Simulation summary

Na3HfWO5 in C2/m was studied in r²SCAN+U, where its net moment equals 0.00 μB per atom.
Within DFT (r2SCAN), MnZrF8 in Cmmm (remark: the crystal is unstable) is found to have an energy to give off F2 of 0.99 eV per molecule.